First-principles data

According to r2SCAN+DMFT at 600 K with a fixed double counting, paramagnetic, hexagonal Ti3Nb2Ge3 (No. 193) (double counting: fixed, bands: r2scan, kelvin: 600) has a paramagnet's gap by DMFT of 0.0 eV, a mass enhancement by DMFT of 1.19, an electronic heat capacity coefficient γ by DMFT, per formula unit of 16.9 mJ/(mol K²), a paramagnet's largest lasting local moment along one axis by DMFT of 0.16 μB and a largest instantaneous local moment along one axis by DMFT of 1.70 μB.
According to r2SCAN+DMFT at 600 K with a fixed double counting, paramagnetic, orthorhombic V3GaN (No. 63) has a paramagnet's gap by DMFT of 0.0 eV, a mass enhancement by DMFT of 1.30, an electronic heat capacity coefficient γ by DMFT, per formula unit of 11.4 mJ/(mol K²), a largest instantaneous local moment along one axis by DMFT of 1.83 μB and a paramagnet's largest lasting local moment along one axis by DMFT of 0.21 μB.
According to r2SCAN+DMFT at 600 K with a fixed double counting, paramagnetic, orthorhombic La4Ni3Zn (No. 25) has a paramagnet's gap by DMFT of 0.0 eV, a mass enhancement by DMFT of 1.06, an electronic heat capacity coefficient γ by DMFT, per formula unit of 16.8 mJ/(mol K²), a largest instantaneous local moment along one axis by DMFT of 0.99 μB and a paramagnet's largest lasting local moment along one axis by DMFT of 0.04 μB.
According to PBEsol+DMFT at 600 K with a fixed double counting, paramagnetic, orthorhombic Hf6Fe5Cu (No. 71) has a paramagnet's gap by DMFT of 0.0 eV, a mass enhancement by DMFT of 1.24, an electronic heat capacity coefficient γ by DMFT, per formula unit of 14.4 mJ/(mol K²), an instantaneous local moment by DMFT of 1.68 μB and a lasting local moment by DMFT of 0.22 μB.